Simulation summary

Li$_{2}$HgSiS$_{2}$Se$_{2}$ (Fmm2) | revTPSS | energy of formation -0.8 eV per atom